Simulation summary

Compound	Symmetry	Functional	Mixing energy relative to RbCdBiBr6 and RbCdBiCl6 in the P312 structure [meV per atom]
triclinic RbCdBiBr5Cl	P1	PBEsol	-0.290